At the PBEsol on HSE06 geometries level, Ga on Si's site next to Mg on Si's site in alpha-quartz SiO2 (space group P3221) (charge 0, spin 1/2, about C1 symmetry, nucleus: Mg with 4 O at 1.83 to 2.27 Å, part of the defect, 2.13 Å from the atom with the most spin) (remark: the isotropic part lacks core polarization) shows an A_iso(²⁵Mg) of 2.01 MHz and a b(²⁵Mg) = (A∥ − a)/2 of -0.24 MHz.
According to r2SCAN with half a core hole, an O atom (neighbours Ga at 1.87 Å (which has 4 O), Zn at 1.99 Å (4 O), Zn at 2.12 Å (4 O), Zn at 2.16 Å (4 O)) in amorphous ternary oxide containing gallium and zinc in a mole ratio of 1 to 2 (defect-free, melt-quenched sample 1, broadened by 1 eV, energy scale aligned to the experimental peak of ZnO) (remark: such values missed their lab check; a learned potential made the glass) has an O K-edge absorption onset at a cross section of 0.25 Mb of 532.58 eV, a spectral centroid Ec of the oxygen K-edge absorption in the range 528 to 548 eV of 538.49 eV, a position of the 1st of 2 absorption peaks at the O K edge of 534.9 eV and an energy of the 2nd of 2 maxima in the oxygen K-edge X-ray absorption spectrum of 543.6 eV.
At the r²SCAN level, an O atom (bonded to 2 In and 2 Zn; 3.00 Å from the defect) at an O vacancy holding one H (charge -1; as H on metal; the missing O was bonded to 1 In and 3 Zn; nearest metals Zn at 1.3 Å, In at 2.0 Å, Zn at 2.1 Å, Zn at 2.3 Å and Zn at 3.1 Å) in amorphous ternary oxide containing indium and zinc in a mole ratio of 1 to 3 (remark: such values missed their lab check; a learned potential made the glass; it may ionize in a larger cell; metals trap two of the electrons, and in HSE06 such forms are almost never as stable as charge +1) shows a ¹⁷O quadrupolar coupling constant C_Q of 4.00 MHz and an EFG tensor asymmetry of 0.19.
According to r²SCAN, one S atom replacing C in the vicinity of the SiO2/4H-SiC(11-20) interface (interface 1, 2.2 Å inside the 4H-SiC) (remark: one site in one model; shallow levels aren't counted) has a favoured charge state with the Fermi energy at the 4H-SiC VBM of 1 e and a lowest-formation-energy charge state at the 4H-SiC conduction band minimum of 0.00 e.
According to HSE06 ΔSCF on r2SCAN+rVV10 geometries, a C atom (in C4H10Al; bonded to 2 H, C and Al; one of 2 alike) of reacted AlEt3 (split into C4H11AlO (with OH from the slab, with no bond to the surface) and C2H5 (on Si)) on Si0.5Ge0.5(100), with OH on each dimer's Si and H on its Ge, on alternate sides of the row (coverage 0.82 per nm²) (remark: not checked against measurements; one random arrangement of the alloy; other products may be lower) has a XPS chemical shift of C 1s with respect to C bound to 2 H, C and Al in gaseous triethylaluminium of -0.76 eV.
According to transition-state theory on PBEsol with r2SCAN+rVV10's prefactor, a single In adatom at a B step (with a triangular microfacet) of Al(111) (remark: the same calculation in r2SCAN+rVV10 missed its lab check on barriers; the prefactor is assumed, and may be tenfold off) has a rate constant k(25 °C) per path for descent of the step by the exchange mechanism of 5.1e+09 s⁻¹, a rate constant k(100 °C) per path for descent of the step by the exchange mechanism of 1.5e+10 s⁻¹ and a rate constant k(250 °C) per path for descent of the step by the exchange mechanism of 5.1e+10 s⁻¹.
At the PBEsol (partly with r2SCAN force constants) + T-matrix and Boltzmann transport level, W on the C site in 4H-carborundum (polytype 4H, h site, charge q = +2, relaxed off-site into a configuration resembling W_i–V_C, free-carrier scattering omitted, directional average) (remark: the same calculation in r2SCAN missed its lab check on dopants that give free carriers; the defect's scattering is probably a little low; from a small supercell, whose images affect the defect strongly) shows a n_defect for a 10% reduction in κL at 300 K of 5.9e+17 cm⁻³ and a n_defect for a 50% reduction in κL at 300 K of 1.1e+19 cm⁻³.
According to r²SCAN, Mg on the Al site complexed with a vacancy on the Al sublattice in wurtzite aluminium nitride (space group P63mc) (total magnetic moment 3 μB for q = -1 and 2 μB for q = -2) (remark: the spin is unsure; the pair isn't bound at some charges) has a configuration-coordinate difference ΔQ between the q = -1 and q = -2 equilibrium geometries of 0.91 amu^½ Å and a maximum atomic displacement between charge states -1 and -2 of 0.08 Å.
According to transition-state theory on PBEsol with r2SCAN+rVV10's prefactor, a single B atom adsorbed on monolayer 1T-ZrS2 (remark: the same calculation in r2SCAN+rVV10 missed its lab check on barriers) has a rate constant k_hop(25 °C) per path, easiest direction of 0.019 s⁻¹, a rate constant k_hop(100 °C) per path, easiest direction of 17 s⁻¹, a rate constant k_hop(250 °C) per path, easiest direction of 41000 s⁻¹ and a rate constant k_hop(400 °C) per path, easiest direction of 3.1e+06 s⁻¹.
At the HSE06 on r2SCAN geometries level, an O atom (bonded to 1 In and 2 Zn; 2.15 Å from the defect) at interstitial H (charge +1; as a hydroxyl; nearest metals Ga at 2.5 Å, In at 2.7 Å, In at 3.0 Å, Zn at 3.0 Å and Ga at 3.1 Å) in In-Ga-Zn oxide (amorphous, 1:2:1 metal atomic ratio) (remark: such values missed their lab check; a learned potential made the glass) shows a ¹⁷O quadrupolar coupling constant C_Q of 4.96 MHz.
According to HSE06 on r2SCAN geometries, an Rh atom inserted into amorphous MgSiO3 (charge q = +2, EF − E_VBM = Eg/2, mean of the per-cell minimum-energy sites) (remark: not checked against measurements; a learned potential made the glass; the glass settled further in some cells) has a solution energy relative to a free Rh atom of -1.58 eV.
At the r2SCAN with half a core hole level, an O atom (of a hydroxyl; neighbours Zn at 2.20 Å (which has 5 O), In at 2.25 Å (6 O), In at 2.32 Å (5 O), In at 2.46 Å (6 O); H at 0.975 Å; 0.98 Å from the defect) at interstitial H (charge +1; as a hydroxyl; nearest metals Zn at 2.6 Å, In at 2.6 Å, In at 2.7 Å, In at 2.7 Å and In at 2.8 Å) in amorphous In-Ga-Zn oxide (In:Ga:Zn = 5:1:3) (1 eV broadening, energy scale calibrated to ZnO's measured peak) (remark: not checked against measurements; a learned potential made the glass) shows a σ_peak (O K-edge absorption, 1st of 2 peaks) of 0.63 Mb and an absolute height of the 2nd of 2 peaks in the oxygen K-edge absorption spectrum of 1.56 Mb.
At the HSE06 on r2SCAN geometries level, Li_i at the As-terminated core of the Lomer dislocation in gallium(III) arsenide (space group F-43m) (Burgers vector 1/2⟨110⟩, line along ⟨110⟩, glide plane (001), core structure: 5/7 ring, one defect per 16.0 Å of line) (remark: not checked against measurements; the crystal between the cell's cores is strongly sheared) shows an equilibrium charge state q at the dislocation core for EF = E_VBM + 47% of Eg of 1 e and a most stable charge state in the bulk with the Fermi level 47% of the way up the gap of 1 e.
At the r2SCAN+rVV10 level, an MFM capacitor at V = 0 (film: Pca21 Hf0.5Zr0.5O2 (111), both electrodes: Ru (0001)) (6 cation planes thick, ordered alloy, hcp Ru strained to fit the film, abrupt single-domain model, polarization counted from cubic fluorite, with Pt in place of the metal of the electrode's first plane at its top interface, polarized away from the top interface, planes counted from the interface that the polarization points away from) (remark: not checked against measurements) shows an out-of-plane polar offset Δz(cation–anion) at cation plane 1 of 0.12 Å, an out-of-plane polar offset Δz(cation–anion) at cation plane 2 of 0.16 Å, an out-of-plane polar offset Δz(cation–anion) at cation plane 3 of 0.16 Å, an out-of-plane polar offset Δz(cation–anion) at cation plane 4 of 0.16 Å, an out-of-plane polar offset Δz(cation–anion) at cation plane 5 of 0.16 Å and an out-of-plane polar offset Δz(cation–anion) at cation plane 6 of 0.20 Å.
According to B3LYP-D4/C-PCM, the second intermediate in the aqueous cleavage of the Si-Si bond of Si(OH)3-SiH2F (a cluster model of silicon) by water (3 further explicit waters, in pure water, associative path; at this point: with the bond broken and a new group on the center) has a Si–Si_LG distance (LG: leaving group) of 4.238 Å.
At the harmonic transition-state theory on RPBE//rev-vdW-DF2 level, the elementary step HfBr* → Hf* + Br* on Hf/N-terminated HfN(100) shows a log10 of the forward rate constant in s⁻¹ at 200 °C of 5.5, a log10 of the forward rate constant in s⁻¹ at 300 °C of 6.7, a log10 of the forward rate constant in s⁻¹ at 400 °C of 7.6 and a log10 of the reverse rate constant in s⁻¹ at 300 °C, per site at unit coverages of 10.4.
At the PBE0-D3(BJ)//ωB97X-D3(BJ) level, the homogeneous gas-phase silylation step SiH2I2 + Si2Cl6 → SiHI2SiCl3 + SiHCl3 (remark: not checked against measurements) shows a singlet TS enthalpy relative to isolated reactants (T = 298 K) of 243.7 kJ/mol.
At the harmonic transition-state theory on rev-vdW-DF2 level, the reaction AlCpCl* → AlCl* + (Cp)* on Al/Ru-terminated RuAl(110) (remark: this method missed its lab check on barriers) shows a log10 of the reverse rate constant in s⁻¹ at 300 °C, per site at unit coverages of 8.8.
According to RPBE on r2SCAN geometries, Hf diffusion by exchange with a vacancy in nickel monosilicide (space group Pnma) (substitutional on the Ni site, paired with a Ni vacancy, b < a < c setting) (remark: not checked against measurements; an upper bound; activation energies built on it missed their lab check) has a migration barrier Em (∥ [010]) of 1.90 eV, an upper bound on the migration barrier within the (001) plane of 2.59 eV, an upper bound on the 3D migration barrier of 2.59 eV and a maximum saddle-point energy of the dopant-moving jumps, with the lowest dopant–vacancy pair as zero of 0.69 eV.
At the r²SCAN level, an O atom (bonded to 3 In and 1 Zn at 2.04 to 2.41 Å) in amorphous ternary oxide containing indium and zinc in a mole ratio of 2 to 1 (pristine structure from quench run 7) (remark: such values missed their lab check; a learned potential made the glass; the sign means little, as η is near 1) shows a ¹⁷O quadrupolar coupling constant C_Q of -3.30 MHz and an EFG tensor asymmetry of 0.98.
According to PBE0-D3(BJ)//ωB97X-D3(BJ), the gas-phase dissociative electron attachment e⁻ + CrO2(NMe2)2 → CrO2(NMe2)⁻ + NMe2 (remark: not checked against measurements; the double hybrid and the other functionals disagree) has a 0 K thermochemical limit for the reaction of 0.22 eV.
According to PBEsol, the W monomer at an A step (square microfacet) on Os(0001) (remark: the same calculation in r2SCAN+rVV10 missed its lab check on metal adatoms) has a ΔE_ads at the bottom of the step, from the free atom (negative for exothermic adsorption) of -9.189 eV.
According to ωB97M-V//r2SCAN+rVV10, Cl2/wz-ZnO(10-10) (clean) (undissociated, 0.75 molecules/nm²) (remark: not checked against measurements; at best metastable, as a reacted form is lower in r2SCAN+rVV10) has an electronic adsorption energy ΔE_ads, exothermic negative of -0.53 eV.
At the PBEsol level, the 8-formula-unit perovskite SrZrO3 cell containing 2 Gd in place of Sr and 1 vacant Sr site (lowest-energy configuration found, zero stress, space group Pm, pseudocubic axes with a ≤ b ≤ c) (remark: not checked against measurements; the cell is polar, so this may be a frozen ferroelectric's response; includes local shifts around the defects) shows an ionic polarization calculated from formal charges of 13.0 μC/cm2.
According to rev-vdW-DF2, an ordered monolayer of the alkyne C12H5F17 (R-C≡CH → RCC* + ½ H2, R = 1H,1H,2H,2H-perfluorodecyl) on pristine (111) facet of Rh (1-molecule cell, 2.3 molecules/nm²) has a number of tail bonds in the gauche conformation of 0 per cell, an average number of bonds anchoring the adsorbate to the surface of 6 per molecule and an average C(molecule)–Rh(surface) bond distance of 2.18 Å.
At the r2SCAN+rVV10 level, the reaction Ag* + Cl* + HI(g) → AgI* + HCl(g) at a top Ag atom (originally bonded to 4 Cl) on (100) AgCl surface (lateral cell area of 1.81 nm²) (remark: not checked against measurements; the whole slab distorted, so it may not be the real surface) shows a reaction energy ΔE for taking up the ligand of -0.69 eV.
At the HSE06 level, Ba on the Hf site complexed with F on the O site in m-hafnium dioxide (charge 0, spin 1/2, on the O site with 3 Hf at a mean 2.08 Å, about C1 symmetry, nucleus: Hf with 7 O at 2.00 to 2.76 Å, 2.76 Å from the atom with the most spin) (remark: this charge is never the stable one) shows a Voronoi atomic spin population ρ of -0.011 electrons, a p contribution to the site's PAW-sphere spin magnetisation of -0.001 electrons and an integrated d spin density inside the atomic PAW sphere of -0.009 electrons.
According to rev-vdW-DF2, an ordered monolayer of the phosphonic acid C7H9O3P (R-PO(OH)2 → RPO3H* + ½ H2, R = benzyl) on pristine (110) facet of Mo (2-molecule cell, 4.77 molecules/nm²) (remark: this kind of calculation missed its lab check; such tilts were far too large) has a mean polar angle of the tail axes w.r.t. the surface normal of 40 deg.
According to r2SCAN+rVV10, the Pt(001)/P4mm-BaTiO3(001)/Pt(001) junction in short circuit (17 cation planes thick, ending in TiO2, fcc Pt strained to fit the film, abrupt single-domain model, with Hf in place of all the outermost cations at its top interface, polarized toward the top interface, reached by spontaneous reversal from the opposite polarity, planes counted from the interface that the polarization points away from) (remark: not checked against measurements) has an average Bader charge of the cations in cation plane 13 of 2.28 e, an average Bader charge of the cations in cation plane 14 of 1.56 e, an average Bader charge of the cations in cation plane 15 of 2.28 e, an average Bader charge of the cations in cation plane 16 of 1.56 e and an average Bader charge of the cations in cation plane 17 of 2.47 e.
At the HSE06 (partly with r2SCAN force constants) + T-matrix and Boltzmann transport level, La on the Al site in zinc-blende aluminium phosphide (space group F-43m) (neutral, defect concentration 1 × 10²⁰ cm⁻³) (remark: the same calculation in r2SCAN missed its lab check; from a small supercell, whose images affect the defect strongly) shows an average inverse relaxation time for phonon-defect scattering at 1 THz (mass term only) of 0.76 ns⁻¹, an average inverse relaxation time for phonon-defect scattering at 1.5 THz (mass term only) of 6.5 ns⁻¹, an average inverse relaxation time for phonon-defect scattering at 2 THz (mass term only) of 58 ns⁻¹, an average inverse relaxation time for phonon-defect scattering at 3 THz (mass term only) of 160 ns⁻¹, an average inverse relaxation time for phonon-defect scattering at 4 THz (mass term only) of 68 ns⁻¹ and an average inverse relaxation time for phonon-defect scattering at 6 THz (mass term only) of 59 ns⁻¹.
According to HSE06 on r2SCAN geometries, an O atom (bonded to 2 In and 1 Ga at 1.82 to 2.13 Å) in amorphous In-Ga-Zn oxide (In:Ga:Zn = 10:1:1) (defect-free, quenched sample 5) (remark: such values missed their lab check; a learned potential made the glass) has a ¹⁷O quadrupolar coupling constant C_Q of 5.99 MHz.
According to RPBE//r2SCAN+rVV10, the ligand transfer F* + HCl → Cl* + HF, which hands Cl to the added Zn atom (originally bonded to 5 F) on ZnF2(110) with one added ZnF2 unit (1.65 nm² cell) (remark: not checked against measurements; the product has a lower form) has an energy change of reaction, separated reactants to products after desorption of -0.59 eV and an energy change on desorption of the gaseous product of 0.16 eV.